First-principles data

At the r²SCAN+rVV10 level, Ga substituting for Zn in Sr3Pt7Zn2 (C2/m) (1 in 6) shows a near-Fermi-level density of states (DOS, window half-width ≈ 0.4 eV) of 0.425 states/eV per atom. According to DFT (PBEsol), Hf substituting for Zr (13-fold site) in ScZr2Fe (P4mm) (1 in 16) has a near-Fermi-level density of states (DOS, window half-width ≈ 0.4 eV) of 1.034 states/eV per atom. According to hybrid DFT (HSE06), Te substituting for Sb in Ga3NPSb (C2) (1 in 5) has a near-Fermi-level density of states (DOS, window half-width ≈ 0.4 eV) of 0.109 states/eV per atom. At the DFT (r2SCAN) level, a neutral N vacancy (next to 1 Cr, 4 Nb and 1 Ti) in NbTi2Cr2N5 (#107) (50-atom simulation cell) (remark: not the ground state) shows a near-Fermi-level density of states (DOS, window half-width ≈ 0.4 eV) of 0.334 states/eV per atom, a spin polarization near E_F of -3.38 % and a largest single-site spin moment (m_max) of 2.544 Bohr magnetons. According to hybrid DFT (HSE06), a neutral As vacancy (site 2 of 4) in Zr3TiAs4 (P3m1) (32-atom cell) has a near-Fermi-level density of states (DOS, window half-width ≈ 0.4 eV) of 0.369 states/eV per atom. According to DFT (PBEsol), a neutral Mn-on-Ge antisite defect in MnPt7Ge2Bi2 (#139) (24-atom simulation cell) has a near-Fermi-level density of states (DOS, window half-width ≈ 0.4 eV) of 0.603 states/eV per atom, a spin polarization near E_F of 20.70 %, a net spin magnetization integrated over the cell of 11.23 Bohr magnetons and a largest single-site spin moment (m_max) of 3.820 Bohr magnetons. At the DFT (PBEsol) level, Al18Ni3TiTa2 (#5) shows a near-Fermi-level density of states (DOS, window half-width ≈ 0.4 eV) of 0.372 states/eV per atom and a TiNiAl6–TaNiAl6 mixing energy (C2 endmembers as reference) of 0.849 meV per atom. According to DFT (PBEsol), CoNiW2P4 (P-3m1) has a near-Fermi-level density of states (DOS, window half-width ≈ 0.4 eV) of 0.316 states/eV per atom. At the r²SCAN+SOC level, Sr replacing Ba in InPt2Ba (#194) (1/8 substitution) (remark: doubtful) shows a near-Fermi-level density of states (DOS, window half-width ≈ 0.4 eV) of 0.384 states/eV per atom. According to MGGAC, IrMo3Ta4 (#47) (remark: doubtful: the average over energy may be far from the value at the Fermi level itself, and can even change the other way) has a near-Fermi-level density of states (DOS, window half-width ≈ 0.4 eV) of 0.526 states/eV per atom. At the vdW-DF3-opt2 level, CoV3 (#223) shows a near-Fermi-level density of states (DOS, window half-width ≈ 0.4 eV) of 1.052 states/eV per atom. At the r²SCAN+rVV10 level, CoIrMn2Ti2Ge2 (#115) shows a near-Fermi-level density of states (DOS, window half-width ≈ 0.4 eV) of 0.213 states/eV per atom.